Computed values

organosilicate glass (SiCOH) with CH2 as a quarter of its bridges (modelled as Si32C16O48H32), reaction Si-O + CH3OH → Si-OCH3 + H-O of one molecule with one Si-O bond, at the bond with the lowest transition state found / r2SCAN on r2SCAN+rVV10 geometries (remark: barely checked against measurements; the glass is a bond-switching model; probably about 0.2 eV too low, to judge by coupled cluster on molecules) / ETS − E(lowest state of the molecule beside the bond) 1.37 eV
CH2CNH* → CH2CN* + H* on Hf/N-terminated HfN(100) / optB88-vdW//rev-vdW-DF2 (remark: not checked against measurements) / ΔEr (each adsorbed species calculated separately) -0.53 eV
ligand-exchange pathway from ZrF4 + SiH(CH3)3 to ZrHF3 + SiF(CH3)3 in the gas phase / ωB97M-V//ωB97X-D3(BJ) / Eckart tunneling correction factor for the highest transition state at 100 °C 1 / Eckart tunneling correction factor for the highest transition state at 200 °C 1 / Eckart tunneling correction factor for the highest transition state at 300 °C 1 / Eckart tunneling correction factor for the highest transition state at 400 °C 1
O vacancy plus H close to the interface between SiO2 and a polar face of GaN, interface 2 between GaN (N face, (000-1)) and amorphous SiO2, 1.4 Å into the SiO2 / DFT (r2SCAN) (remark: one site in one model; the passivant doesn't stay bonded at the defect; a nearby site is lower; a lower state of another sort isn't counted; includes a wider rearrangement of the stack; the same calculation in HSE06 missed its lab check) / +3/+1 trap level above the GaN valence band edge 1.20 eV
diamond cubic Si (Fd-3m, cubic), Ge–Au defect pair (Ge_Si–Au_Si), charge 0, spin 3/2, about C3v symmetry, nucleus: Si with 4 Si at 2.34 to 2.36 Å, 3.87 Å from the atom with the most spin, mean of 6 alike / PBEsol on HSE06 geometries (remark: the ground state is unsure) / atomic spin population (Voronoi partitioning) 0.042 electrons
amorphous In-Ga-O with In:Ga = 1:2, O atom (of those within 4 Å) whose 1s level changes most at an O vacancy (charge +2) / LAK ΔSCF on r2SCAN geometries (remark: not checked against measurements; a learned potential made the glass; without the cell's charged background, about 0.2 eV higher per unit of positive charge; some sites include a lasting rearrangement of the glass) / O 1s core-level shift (CLS) from the mean O 1s binding energy of the defect-free film, averaged over the 16 sites with 1 In and 2 Ga nearest neighbours 0.36 eV
a free-standing (100) film of 6 cation layers cut from polar orthorhombic (Pca21) ZrO2, polar axis c, with 1 × (O added as a peroxide) on each face per 26 Å² cell / r2SCAN+rVV10 (remark: not checked against measurements; the bare film is only metastable; it may have no barrier to the lower form; only metastable) / reaction energy per O added to the bare film as a peroxide from O2 (negative if favourable) -0.061 eV / ionisation potential shift relative to the clean slab (measured from the bulk valence band maximum, averaged over the two faces) -0.09 eV
ABC-type thermal ALD of Ru on Ru(10-11) (A = Ru(acac)3, B = O3, C = H2), doses: 10 Pa for 2 s then 100 Pa for 10 s then 100 Pa for 10 s, with 5 s purges, acac: acetylacetonate / a mean-field microkinetic model on RPBE//rev-vdW-DF2 (worse than guessing on published processes) (remark: this model missed its lab check; the precursor already loosens a ligand as it lands; the model has no sink for the precursor's carbon, so any that stays limits growth; saturation is unsure, as dense layers rebuild the surface; etching; that may be false, as this functional puts deposition too far uphill; etching may be this functional's error) / net growth per cycle (GPC) of Ru at 400 °C -0.34 atoms/nm²
a free-standing (110) film of 6 cation layers cut from tetragonal (P42/nmc) Hf0.5Zr0.5O2, indexed on a 3.6 × 3.6 × 5.2 Å cell, Hf and Zr in alternate planes, with 2 × (O added as a peroxide) on each face per 26 Å² cell / HSE06 on r2SCAN+rVV10 geometries (remark: not checked against measurements; the bare film is only metastable; it may have no barrier to the lower form; only metastable) / reaction energy per O added to the bare film as a peroxide from O2 (negative if favourable) 0.153 eV / ionisation potential shift relative to the clean slab (measured from the bulk valence band maximum, averaged over the two faces) 0.32 eV
H2 adsorbed on Al/Rh-terminated RhAl(110) precovered with 4.9 I per nm², 1.01 nm² cell / r2SCAN+rVV10//rev-vdW-DF2 (remark: the same calculation in rev-vdW-DF2 missed its lab check on clean surfaces; it may split as it lands) / ΔΔE_ads vs. clean surface (positive = weaker binding) 0.44 eV
hydroxylated α-Al2O3(0001) slab bearing 15.3 bridging OH per square nanometer of surface, band of the Mo-Cl stretch of Cl bonded to Mo (3 modes per cell) at the reacting site after the step O-H* + MoCl5 → O-MoCl4* + HCl, A_cell = 1.4 nm² / rev-vdW-DF2 (remark: the product may have lower forms) / avg. bond length (stretching bonds) 2.342 angstrom
α-cristobalite SiO2(101) with 4.9 single silanols per nm², those unreacted O-H bonds that were held in place (5 per cell) around the step Hf-O-H* + Ti(OMe)4 → Hf-O-Ti(OMe)3* + MeOH (earlier: HfCl4 binds at O-H and loses Cl as HCl, then H2O replaces the grafted group's Cl with OH, releasing HCl (three times)), 1.6 nm² cell / finite-field PBEsol (remark: not checked against measurements; each bond is taken as a local mode) / total infrared stretching intensity before the reaction step, polarised perpendicular to the surface 256 km/mol
YAG (Y3Al5O12) (Ia-3d), Re on Y's site / hybrid DFT (HSE06) / maximum stable charge state 3 e / lower end of the stable charge-state range -2 e
4H-SiC, Si–B defect pair (Si_C–B_C), 4H polytype, charge 0, spin 1/2, on the quasi-cubic site of C and the quasi-cubic site of C, about C1 symmetry, nucleus: Si with 3 C at 1.87 to 1.88 Å and 1 Si at 2.20 Å, 4.91 Å from the atom with the most spin / r2SCAN on HSE06 geometries / atomic spin population (Voronoi partitioning) 0.058 electrons
amorphous Ga-Zn-O with Ga:Zn = 1:1, Ga atom (bonded to 4 O; 3.97 Å from the defect) at interstitial H (charge +1; as a hydroxyl; nearest metals Ga at 2.4 Å, Zn at 2.6 Å, Zn at 2.6 Å, Ga at 2.6 Å and Zn at 2.7 Å) / LAK on r2SCAN geometries (remark: such values missed their lab check; a learned potential made the glass) / gallium-71 quadrupolar coupling C_Q -6.0 MHz
gas-phase dissociation HNsBu2 → CH3CHNHCH(CH3)CH2CH3 + C2H5, parent molecule: di-sec-butylamine / CCSD(T)//ωB97X-D3(BJ) (remark: not checked against measurements) / bond dissociation energy at 0 K 3.40 eV
amorphous Ga2O3, O atom (neighbours Ga at 1.79 Å (which has 4 O), Ga at 1.86 Å (5 O), Ga at 1.95 Å (5 O)), defect-free, quenched sample 8, 1 eV broadening, energy scale calibrated to ZnO's measured peak / r2SCAN with half a core hole (remark: not checked against measurements; a learned potential made the glass) / O K-edge XAS cross section at the maximum of the sole peak 1.22 Mb
gaseous HCS, name: thioformyl radical / binary-encounter-Bethe (BEB) theory on G0W0 levels//ωB97X-D3(BJ) (remark: not checked against measurements) / electron-impact TICS at 70 eV 6.04 Å² / electron-impact TICS at 100 eV 5.72 Å² / electron-impact TICS at 200 eV 4.35 Å² / electron-impact TICS at 500 eV 2.47 Å² / electron-impact TICS at 1000 eV 1.47 Å²
amorphous In-Ga-O with In:Ga = 1:5, Ga atom (bonded to 5 O; 3.82 Å from the defect) at an O vacancy holding one H (charge +1; as H on metal; the missing O was bonded to 3 Ga; nearest metals Ga at 1.9 Å, Ga at 2.1 Å, Ga at 2.4 Å, Ga at 3.4 Å and Ga at 3.6 Å) / DFT (r2SCAN) (remark: not checked against measurements; a learned potential made the glass; includes a lasting rearrangement of the glass; without the cell's charged background, about 0.2 eV higher per unit of positive charge; with the core hole its sign may differ) / initial-state Ga 1s core-level binding energy shift relative to the Ga average in the defect-free film 0.04 eV / Ga 1s binding energy shift in the initial-state approximation, relative to the same atom without the defect 0.15 eV
an extra Fe atom in organosilicate glass (SiCOH) with two methyl groups to three Si, charge +1, mean over cells / DFT (r2SCAN) (remark: the glass is a bond-switching model) / QTAIM charge of Fe at the start of migration 0.84 e / N↑ − N↓ in the initial state of migration 3 Bohr magnetons / nearest-neighbour distance of Fe in the initial state of migration 2.04 angstrom / host strain energy at the start of the migration path 0.62 eV
NiSi (Pnma, orthorhombic), carbon-nitrogen complex with each atom occupying its own nickel vacancy in an off-centre position, MnP structure type, 96-site cell, pair separation 2.80 Å (site separation 2.65 Å), no common host neighbour, C with 4 Si neighbours, N with 3 Si and 1 Ni neighbours / RPBE on rescaled r2SCAN geometries (remark: not checked against measurements; may include binding to the vacancies beside the guests; the interaction reaches far, so further shells and periodic images may matter) / binding energy (positive for attraction) 1.149 eV
substitutional Ge on the Ti site in amorphous Ti38B25N37, mean value over the sites sampled / RPBE on r2SCAN geometries (remark: not checked against measurements; a learned potential made the glass; some hops don't start from their lowest state; sites were chosen for an easy hop of the host's atom) / Eb(solute–V_Ti), neighbouring pair, positive for attraction 0.24 eV
gaseous Co(NH2)(iPr-amd), name: amido(N,N'-diisopropylacetamidinato)cobalt / G0W0@ωB97X-D3(BJ)//ωB97X-D3(BJ) (remark: not checked against measurements) / binding energy of occupied level 25, counted from the highest, with levels of like energy grouped 13.4 eV / binding energy of occupied level 26, counted from the highest, with levels of like energy grouped 13.5 eV / binding energy of occupied level 27, counted from the highest, with levels of like energy grouped 13.5 eV / binding energy of occupied level 28, counted from the highest, with levels of like energy grouped 13.6 eV / binding energy of occupied level 29, counted from the highest, with levels of like energy grouped 13.8 eV / binding energy of occupied level 30, counted from the highest, with levels of like energy grouped 14.0 eV
wurtzite ZnO alloyed with Cd at 8.33% of the cation sites, (0001) growth plane, -3% biaxial strain, one quasi-random Zn44Cd4O48 simulation cell, free of domain walls / r2SCAN+rVV10 / clamped-ion piezoelectric constant e33 -0.73 C/m² / e33, ionic part 1.75 C/m² / clamped-ion C33 356 GPa